First-principles data

Compound  Space group  lab value  Method  Remark  Result
EuGeK2Se5  No. 14  -  PBEsol  -  μ_spin(Eu) 6.70 μ_B
Eu2Ge2OS6Zn  No. 113  -  B3LYP  -  μ_spin(Eu) 6.89 μ_B
EuWO4  I41/a  -  r2SCAN+D3  D3 may have made this false  μ_spin(Eu) 6.65 μ_B; μ_spin(W) 0.07 μ_B
EuZn2P2  P-3m1  -  BEEF-vdW  -  μ_spin(Eu) 6.80 μ_B
Eu2W3O12 (europium tungsten oxide)  No. 15  -  BLYP  -  μ_spin(Eu) 6.02 μ_B
EuKS4Si  No. 4  -  vdW-DF2  -  μ_spin(Eu) 6.42 μ_B
Eu  No. 229  Eu (phase not stated): ordered moment 5.9 μB (for Eu, 4.2 K, neutron diffraction)  r2SCAN  -  μ_spin(Eu) 7.28 μ_B
orthorhombic EuMnO3  -  -  LDA  -  μ_spin(Eu) 6.21 μ_B; μ_spin(Mn) 2.21 μ_B
Eu2O2(SO4)  C2/c  -  vdW-DF-cx  -  μ_spin(Eu) 6.03 μ_B; μ_spin(O) 0.25 μ_B
rock-salt EuTe  -  ordered moment 6.94 μB (NaCl type, for Eu, extrapolated to 0 K)  PBE+D3  -  μ_spin(Eu) 6.82 μ_B
cubic EuO3Ti  -  -  PBEsol  -  μ_spin(Eu) 6.58 μ_B
cubic EuF2  -  -  PBEsol  -  μ_spin(Eu) 6.71 μ_B
B20Eu9MgO41S2  No. 176  -  r2SCAN+D4  -  μ_spin(Eu) 6.35 μ_B
Eu3S4 (europium sulfide)  No. 220  -  BLYP  -  μ_spin(Eu) 6.46 μ_B
EuCdGeSe4  Ama2  -  BEEF-vdW  -  μ_spin(Eu) 6.88 μ_B
EuF3 (europium fluoride)  No. 62  -  vdW-DF-cx  -  μ_spin(Eu) 5.94 μ_B
EuB6 (europium boride)  No. 221  -  PBE  -  μ_spin(Eu) 6.66 μ_B
EuKPSe4  No. 11  -  PBE  -  μ_spin(Eu) 6.75 μ_B
EuCd2P2  P-3m1  -  LDA  -  μ_spin(Eu) 6.71 μ_B
EuIrGe3 (europium iridium germanide)  No. 107  -  vdW-DF2  -  μ_spin(Eu) 6.79 μ_B
rock-salt EuO  -  ordered moment 6.9 μB (rock salt, for Eu)  PBE  -  μ_spin(Eu) 6.58 μ_B
double perovskite Ba2EuO6Sb  -  -  PBE+D3  -  μ_spin(Eu) 5.92 μ_B
EuCdGeS4  Ama2  -  optB86b-vdW  -  μ_spin(Eu) 6.74 μ_B
EuAuSb (europium gold antimonide)  No. 194  -  PBEsol  -  μ_spin(Eu) 6.82 μ_B
zircon-type EuO4V  -  -  r2SCANh  -  μ_spin(Eu) 5.92 μ_B
EuGa2Se4 (europium gallium selenide)  No. 70  -  revPBE  -  μ_spin(Eu) 6.89 μ_B
EuIr2Si2 (europium iridium silicide)  No. 139  -  r2SCAN+rVV10  -  μ_spin(Eu) 6.66 μ_B
Eu3In2P4 (europium indium phosphide)  No. 58  -  HSE06  -  μ_spin(Eu) 6.90 μ_B
EuSe2 (europium selenide)  No. 140  -  PBE  -  μ_spin(Eu) 6.73 μ_B
Eu3Fe5O12 (europium iron oxide)  No. 230  -  PBE0  -  μ_spin(Eu) 5.92 μ_B; μ_spin(Fe) 4.03 μ_B
EuGeS4Zn  No. 70  -  r2SCAN+D3  -  μ_spin(Eu) 6.81 μ_B
rock-salt EuS  No. 225  -  BEEF-vdW  -  μ_spin(Eu) 6.81 μ_B